Computed values

We ran r2SCAN+D3(BJ) on TaCu3SeS2Te (Cm) (remark: doubtful: it includes the strain energy of another functional's geometry) and found that its mixing enthalpy with respect to R3m Cu3TaS3Te and R3m Cu3TaSe3Te is -0.213 meV/atom. When Cu3TaSe2STe (Cm) is calculated with optB88-vdW, the mixing enthalpy with respect to R3m Cu3TaS3Te and R3m Cu3TaSe3Te is -0.040 meV/atom.